Calculated properties

| compound | symmetry | theory | result |
|---|---|---|---|
| GaCo4Mn2 | P21/m, No. 11 | r2SCAN meta-GGA | ρ 8.21 g/cc; atomisation energy per atom 4.18 eV atom⁻¹; density of states at the Fermi level 0.622 per eV per atom |
| TiAsO3 | Pmm2, No. 25 | r2SCAN+U+rVV10 | V/N 12.3 Å³ per atom |